compound & symmetry & system & theory & result \\
\hline
Mg$_{12}$Cd$_{4}$Se$_{15}$ & I-43m & neutral V$_\text{Cd}$ defect & r²SCAN & total magnetic moment difference (cell with one vacancy minus perfect cell) 0.00 μ_B \\
LiLu$_{2}$CuSe$_{4}$ & P2/m & - & HSE06 & calculated smallest direct gap 2.25 eV; calculated band gap in the presence of spin-orbit coupling 1.83 eV \\
Ra$_{2}$P & I4/mmm & - & r2SCAN+D4 & calculated energy band gap 0.0 eV \\
ZnBeS$_{2}$ & Pmn2$_{1}$ & - & r²SCAN & shear modulus G 49 GPa; elastic modulus 124 GPa \\